| compound | theory | remark | result |
|---|---|---|---|
| P-1 HfZrO4(101) [baddeleyite (-101)] on Pm-3m KZnF3(110) | r2SCAN+rVV10 | - | ideal work of separation (W_sep) 1.70 J/m²; minimum interfacial distance 1.93 Å; interface dipole potential -0.792 eV |
| film of rhombohedral GeTe(11-20) on cubic CaF2(111) | r2SCAN+rVV10 | - | ideal work of separation (W_sep) 0.235 J/m²; minimum interfacial distance 2.07 Å; interface dipole potential 0.617 eV |
| film of trigonal PtSe2(0001) on hexagonal WC(11-20) | r2SCAN+rVV10 | - | ideal work of separation (W_sep) 1.42 J/m²; minimum interfacial distance 2.48 Å; contact potential difference 0.165 eV |
| film of pyrite-type RuTe2(100) on cubic BaSe(100) | r2SCAN+rVV10 | - | ideal work of separation (W_sep) 0.472 J/m²; minimum interfacial distance 3.43 Å; interface dipole potential 0.899 eV |
| I4/mmm NbGa3(101) on R-3m Pt3Te4(0001) | r2SCAN+rVV10 | - | ideal work of separation (W_sep) 1.44 J/m²; minimum interfacial distance 2.60 Å; contact potential difference -0.194 eV |
| Fm-3m ScB12(100) on P63/mmc Ru(10-10), fit 2 | r2SCAN+rVV10 | - | ideal work of separation (W_sep) 4.51 J/m²; minimum interfacial distance 1.95 Å; contact potential difference 0.0953 eV |
| film of cubic Cu3NbSe4(110) on hexagonal MoSe2(0001) | r2SCAN+rVV10 | - | ideal work of separation (W_sep) 0.354 J/m²; minimum interfacial distance 2.36 Å; interface dipole potential 0.398 eV |
| film of bcc Nb(110) on orthorhombic BaSi2O5(100) | r2SCAN+rVV10 | this method failed a lab check: work of separation | ideal work of separation (W_sep) 0.440 J/m² |
| N-terminated ε-Fe2N-structured Ta2N(11−21) covered by Nb(110) | r2SCAN+rVV10 | - | separation work 3.89 J/m²; work of adhesion (capped at twice the metal surface energy) 3.89 J/m²; equilibrium wetting angle θeq 55.2 deg; interfacial spacing d 1.32 Å |
| film of tetragonal Ta5Si3(110) on cubic VH2(110) | r2SCAN+rVV10 | - | ideal work of separation (W_sep) 3.75 J/m²; minimum interfacial distance 1.89 Å; contact potential difference 0.309 eV |
| R-3m PtCoO2(0001) on P3221 SiO2(01-11) | r2SCAN+rVV10 | this method failed a lab check: work of separation | ideal work of separation (W_sep) 2.32 J/m² |
| film of cubic CeO2(111) on orthorhombic Ag3PSe4(010) | r2SCAN+rVV10 | - | ideal work of separation (W_sep) 0.599 J/m²; minimum interfacial distance 2.26 Å; interface dipole potential -0.749 eV |